Simulation summary

- zinc-blende SiGe (F-43m, #216), Nb_Si defect, an ordered alloy, charge -1, spin 1, about Td symmetry, nucleus: Si with 4 Ge at 2.39 to 2.40 Å, 7.87 Å from the atom with the most spin, mean of 12 alike: HSE06 (remark: the isotropic part lacks core polarization) ²⁹Si HFC Axx (principal value of smallest magnitude) -0.47 MHz, intermediate-magnitude principal value of the ²⁹Si hyperfine tensor -0.63 MHz, largest-magnitude principal value of the ²⁹Si hyperfine tensor -0.68 MHz
- low quartz (SiO2), P_Si-Zr_Si pair, charge 0, spin 1/2, about C1 symmetry, nucleus: Si with 4 O at 1.60 to 1.63 Å, 3.0 Å from the atom with the most spin: HSE06 (remark: this charge is never the stable one; the isotropic part lacks core polarization) ²⁹Si HFC Axx (principal value of smallest magnitude) -6.52 MHz, intermediate-magnitude principal value of the ²⁹Si hyperfine tensor -6.98 MHz, largest-magnitude principal value of the ²⁹Si hyperfine tensor -8.67 MHz
- 4H-SiC, chlorine incorporated on the carbon sublattice neighboring vanadium incorporated on the silicon sublattice, 4H polytype, charge 0, spin 1, on the quasi-cubic site of C and the quasi-cubic site of Si, about Cs symmetry, nucleus: Si with 4 C at 1.84 to 1.93 Å, 2.7 Å from the atom with the most spin, mean of 2 alike: HSE06 (remark: the isotropic part lacks core polarization) ²⁹Si HFC Axx (principal value of smallest magnitude) -16.8 MHz, intermediate-magnitude principal value of the ²⁹Si hyperfine tensor -17.5 MHz, largest-magnitude principal value of the ²⁹Si hyperfine tensor -19.5 MHz
- Si2N2O (Cmc21), Al on Si's site next to P on Si's site, charge -1, spin 1/2, about C1 symmetry, nucleus: Si with 1 O at 1.62 Å and 3 N at 1.71 to 1.73 Å, 2.98 Å from the atom with the most spin: HSE06 (remark: this charge is never the stable one; the isotropic part lacks core polarization) ²⁹Si HFC Axx (principal value of smallest magnitude) -15.5 MHz, intermediate-magnitude principal value of the ²⁹Si hyperfine tensor -15.9 MHz, largest-magnitude principal value of the ²⁹Si hyperfine tensor -19.5 MHz